Calculated properties

copper (Cu) in Fm-3m, Co impurity on the (111) surface, Co adatom at an fcc hollow site on the terrace, unreconstructed vicinal (557) surface, A-type steps, terrace width 12.4 Å, one Co per 7.6 Å of step length by GGA-PBEsol (remark: converged only to about 0.04 eV) => ΔΦ relative to the clean surface -0.36 eV
elemental rhodium (Rh) in Fm-3m, atomic chlorine adsorbed on the (111) surface, hcp-hollow adsorption of Cl midway between close-packed steps (type B, triangular microfacet), 3-fold coordinated by terrace Rh, Cl–Cl spacing 8.0 Å in the step direction, unreconstructed vicinal (332) with 12.3 Å terraces by GGA-PBEsol (remark: converged only to about 0.04 eV) => ΔΦ relative to the clean surface -0.03 eV
wolfram (W) in Im-3m, Al impurity on the (110) surface, (5 4 -1) vicinal slab, no reconstruction, steps ∥ [1-11], terraces 11.6 Å across, 1 Al/8.2 Å of step, Al-for-W substitution in the surface layer at mid-terrace by GGA-PBEsol (remark: converged only to about 0.04 eV) => ΔΦ relative to the clean surface -0.01 eV
iridium (Ir) in Fm-3m, In impurity on the (111) surface, In dopant occupying a surface Ir lattice site at the step foot, one dopant per 8.1 Å step length, non-reconstructed (332) vicinal slab, 12.5 Å terraces, close-packed B-step with a triangular microfacet by GGA-PBEsol (remark: converged only to about 0.04 eV) => ΔΦ relative to the clean surface -0.06 eV
cobalt metal (Co) in Fm-3m, atomic carbon adsorbed on the (111) surface, bulk-terminated stepped (332) surface, B-type close-packed step with a triangular microfacet, 11.3 Å terraces, C at the step, one per 7.3 Å of step length, coordinated to 1 Co on the terrace, 1 at the step edge and 2 at the step foot by GGA-PBEsol (remark: converged only to about 0.04 eV) => ΔΦ relative to the clean surface 0.09 eV